conversion of adsorbed Al(C2H5)3 and adsorbed CuI into adsorbed Al(C2H5)3I and adsorbed Cu on Al-terminated θ-CuAl2(001)
functional: r2SCAN+rVV10//rev-vdW-DF2
remark: this method puts whole depositions too far uphill; the surface itself rearranges
reaction energy with each species adsorbed separately: 0.32 eV

GeSe2 with an amorphous structure, reaction Se-Se + HF → Se-F + H-Se of one molecule with one Se-Se bond, mean over 2 typical bonds
functional: rev-vdW-DF2 on r2SCAN+rVV10 geometries
remark: the same calculation in r2SCAN+rVV10 missed its lab check on reaction energies; a learned potential made the glass; many such bonds gave no path; at some sites the attacked bond doesn't fully break
net reaction energy E_rxn (reference: molecule in vacuum and empty glass matrix, negative values favorable): 1.23 eV

amorphous Si3N4, surface groups: 4.3 NH2/nm² + 4.3 NH/nm², reaction NMe3 → C3H9N* (in which the surface's N-Si bond parts; NMe3 = trimethylamine), 1.16 nm² cell
functional: rev-vdW-DF2//r2SCAN+rVV10
remark: not checked against measurements; its edge-sharing tetrahedra may be unusually reactive; one patch of a glass that a learned potential made; other bonds change too; the slab has a lower form
ΔE_r for forming the adsorbed products from the non-interacting reactants: -0.44 eV

reaction Ru(Me-amd)(CO)* → Ru(Me-amd)* + CO* on Ru(10-15), Me-amd: N,N'-dimethylacetamidinate
functional: optB88-vdW//rev-vdW-DF2
remark: this method puts whole depositions too far uphill
reaction energy with each species adsorbed separately: -0.09 eV

reaction ScCp2* + AlH3Cl* → ScHCp2* + AlH2Cl* on Al/Sc-terminated Al3Sc(111)
functional: optB88-vdW//rev-vdW-DF2
remark: this method puts whole depositions too far uphill
reaction energy with each species adsorbed separately: -0.38 eV

OH-terminated amorphous SiO2 (4.1 OH nm⁻²), reaction O-H* + GaCl3 → O-GaCl2* + HCl, 1.45 nm² cell
functional: HSE06-D3(BJ)//r2SCAN+rVV10
remark: not checked against measurements; one patch of a glass that a learned potential made; the reference surface relaxed to a lower form; the slab has a lower form
ΔE_r for forming the adsorbed products from the non-interacting reactants: -0.50 eV
ΔE_r for non-interacting reactants going to non-interacting products: -0.16 eV
desorption energy E_des of the gas-phase product: 0.34 eV

splitting of surface-bound CHCHCHC into surface-bound CCHCHC and one hydrogen adatom on the silicon/titanium-terminated (131) face of C54 TiSi2 (a-axis shortest, c-axis longest)
functional: optB88-vdW//rev-vdW-DF2
remark: not checked against measurements
reaction energy with each species adsorbed separately: 0.52 eV

otherwise H-covered Si(001)-2×1, reaction Ge2H6(g) → GeH3* + GeH3* (dissociative adsorption; GeH3 goes to the Si atom and GeH3 to the Sb atom) at the two atoms of one dimer (bare Si and bare Sb), 2.36 nm² cell
functional: rev-vdW-DF2//r2SCAN+rVV10
remark: not checked against measurements; other bonds change too; the surface rearranged as it relaxed
reaction energy relative to the separated reactants: -0.46 eV